Computed values

crystal	space group	method	result
V7O13	P1	r2SCAN+U	mean net atomic charge of V from Bader analysis 2.14 e; mean net atomic charge of O from Bader analysis -1.15 e
CsPb	I41/acd	r2SCAN	mean net atomic charge of Cs from Bader analysis 0.67 e; mean net atomic charge of Pb from Bader analysis -0.67 e